- V_O near the a-HfO2/a-InGa3Zn2O8 interface, 1.0 Å from interface 1 on the amorphous HfO2 side: r2SCAN (remark: one site in one model; one charge is only metastable; includes a wider rearrangement of the stack; a lower structure may be missing; the same calculation in HSE06 missed its lab check) transition level above valence band of amorphous InGa3Zn2O8 (+2/+1) 4.01 eV, transition level above valence band of amorphous InGa3Zn2O8 (+2/0) 3.55 eV
- V_O near the a-Al2O3/a-InGa3Zn2O8 interface, 2.0 Å from interface 1 on the amorphous Al2O3 side: TASK (remark: one site in one model; one charge is only metastable; includes a wider rearrangement of the stack; an unsure charge correction; a lower structure may be missing; the same calculation in HSE06 missed its lab check) transition level above valence band of amorphous InGa3Zn2O8 (+2/+1) 3.30 eV